Computed values

OH-terminated α-cristobalite SiO2(101) (single silanols, 4.9 nm⁻²), ordered monolayer of the silanetriol C12H12O3Si (O-H* + R-Si(OH)3 → O-Si(OH)2R* + H2O, R = biphenyl-4-yl), coverage 4.9 molecules nm⁻², 2 per surface cell | BEEF-vdW on rev-vdW-DF2 geometries (remark: not checked against measurements; the silanes aren't cross-linked; includes a rearrangement of the surface) | grafting energy per molecule from the vapour onto the ungrafted surface (favourable when negative) -0.51 eV
pristine Cu(111), ordered monolayer of the thiol C6HF5S (R-SH → RS* + ½ H2, R = pentafluorophenyl), coverage 3.64 molecules nm⁻², 2 per surface cell | rev-vdW-DF2 (remark: not checked against measurements; without the metal adatoms that real thiolates bind) | grafting energy per molecule from the vapour onto the ungrafted surface (favourable when negative) -1.27 eV | reaction energy per unit area relative to the uncoated surface and gas-phase molecules (negative = favorable) -4.6 eV/nm²
bare α-Al2O3(0001), ordered monolayer of the carboxylic acid C13H26O2 (R-COOH → RCOO* + H*, R = dodecyl, H* on a surface anion), 5.11 molecules per nm², 1 per cell | rev-vdW-DF2 (remark: not checked against measurements) | grafting energy per molecule from the vapour onto the ungrafted surface (favourable when negative) -3.04 eV | reaction energy per unit area relative to the uncoated surface and gas-phase molecules (negative = favorable) -15.5 eV/nm²
pristine W(110), ordered monolayer of the alcohol C12H26O (R-OH → RO* + ½ H2, R = dodecyl), coverage 4.04 molecules nm⁻², 2 per surface cell | optB88-vdW on rev-vdW-DF2 geometries (remark: not checked against measurements) | grafting energy per molecule from the vapour onto the ungrafted surface (favourable when negative) -2.91 eV
bare monoclinic HfO2(-111), ordered monolayer of the thiol C4H10S (R-SH → RS* + H*, R = butyl, H* on a surface anion), 2.29 molecules per nm², 1 per cell | r2SCAN+rVV10 on rev-vdW-DF2 geometries (remark: not checked against measurements) | grafting energy per molecule from the vapour onto the ungrafted surface (favourable when negative) -2.06 eV
unmodified ZrO2(-111) in the monoclinic phase, ordered monolayer of the phosphonic acid C6H7O3P (R-PO(OH)2 → RPO3H* + H*, R = phenyl, H* on a surface anion), coverage 2.25 molecules nm⁻², 1 per surface cell | BEEF-vdW on rev-vdW-DF2 geometries (remark: not checked against measurements; protons moved, so the layer isn't quite the equation's product) | grafting energy per molecule from the vapour onto the ungrafted surface (favourable when negative) -2.96 eV
bare Cu2O(111) surface, ordered monolayer of the phosphonic acid C10H6F17O3P (R-PO(OH)2 → RPO3H* + H*, R = 1H,1H,2H,2H-perfluorodecyl, H* on a surface anion), coverage 1.61 molecules nm⁻², 1 per surface cell | optB88-vdW on rev-vdW-DF2 geometries (remark: not checked against measurements; a non-stoichiometric surface may be more stable; protons moved, so the layer isn't quite the equation's product; includes a rearrangement of the surface) | grafting energy per molecule from the vapour onto the ungrafted surface (favourable when negative) -3.30 eV
bare monoclinic WO3(001), ordered monolayer of the thiol C12H23F3S (R-SH → RS* + H*, R = 12,12,12-trifluorododecyl, H* on a surface anion), 1.84 molecules per nm², 1 per cell | optB88-vdW on rev-vdW-DF2 geometries (remark: not checked against measurements; protons moved, so the layer isn't quite the equation's product) | grafting energy per molecule from the vapour onto the ungrafted surface (favourable when negative) -2.33 eV